Computed values

## Mn1 W1 [Cmmm, #65]
vdW-DF-cx results
atomic volume: 13.4 Å^3/atom

## CdSeMoO6, sheet, +1% biaxial strain in its plane
PBEsol results
total energy per atom referenced to zero strain: 0.869 meV per atom
average in-plane stress (tensile positive): 1.292 N/m